First-principles data

Se3Te5VW3 (P3m1) was studied in r²SCAN+rVV10, where its net magnetic moment μ equals 0.08 μB per atom.

D019 Fe3Ga ((0001) plane strained biaxially by -1%) was studied in PBEsol, where its net magnetic moment μ equals 1.57 μB per atom.

Al3MnNi2Y3 (P-62m) ((0001) plane strained biaxially by -1.5%) was studied in PBEsol+SOC, where its net magnetic moment μ equals 0.34 μB per atom.

Within HSE06, W2MnPtNi2 (P4mm) (+1.6% biaxial strain in the (100) plane, other dimensions held) is found to have a net magnetic moment μ of 0.27 μB per atom.

CrCuS2 (R3m) was studied in LDA, where its net magnetic moment μ equals 0.75 μB per atom.

Co4Fe2GeSi3 (Pmm2) (+1% [001] uniaxial strain) was studied in r²SCAN, where its net magnetic moment μ equals 0.62 μB per atom.

Within r²SCAN, C4Cr2NbTa (R-3m) (R-3m ordering, 40% unlike pairs) is found to have a net magnetic moment μ of 0.57 μB per atom.

Within PBEsol, CoNi5Pd (Imm2) is found to have a net magnetic moment μ of 0.75 μB per atom.

Within PBEsol+SOC, CoIrSr (Imma) is found to have a net magnetic moment μ of 0.51 μB per atom.

Within HSE12s, Co4Fe4Ge3Si (Pm) (remark: doubtful: the cells may be in different spin or electronic states, so their differences needn't come from the stated change) is found to have a net magnetic moment μ of 1.49 μB per atom.

Within PBEsol, CoFe2Ga4Ir4Ni3Zr2 (Fmm2) is found to have a net magnetic moment μ of 0.35 μB per atom.

Within r²SCAN, Se4V3 (P-1) (-0.75% [001] uniaxial strain) (remark: doubtful: it relaxed to a cell whose proportions differ from the given one's by over 8%) is found to have a net magnetic moment μ of 0.57 μB per atom.

Within PBEsol, Mn3N2 (I4/mmm) (+2% biaxial strain in the (001) plane, other dimensions held) (remark: not the ground state; doubtful: a control may not isolate what it is meant to, or may not be quite as described) is found to have a net magnetic moment μ of 1.54 μB per atom.

PuIn3 (Pm-3m) was studied in HSEsol, where its net magnetic moment μ equals 0.06 μB per atom.

Within vdW-DF-cx, BFe (Pnma) is found to have a net magnetic moment μ of 0.56 μB per atom. Measurements on BFe (Pnma) find a saturation moment per atom of 0.56 μB (BFe type, bulk magnetic measurements).

Within r²SCAN, Ba2FeO6Ta (P4/mmm) (remark: not the ground state; doubtful: the k-mesh, or the interpolation on it, may be too coarse) is found to have a net magnetic moment μ of 0.47 μB per atom.